{"formula": "MoO2Cl2 on the Si-terminated (112) surface of tetragonal MoSi2 bearing 6.5 CH3 species per nm²", "case": "1.24 nm² of surface per periodic cell", "xc": "rev-vdW-DF2", "remark": "the surface itself rearranges; the layer rearranges into a higher form than its reference, and a lower one may exist; it may split as it lands; the layer has a lower arrangement that the search missed; may include a further rebuilding of the surface", "longest Mo-O bond length within the adsorbate [Å]": 2.20}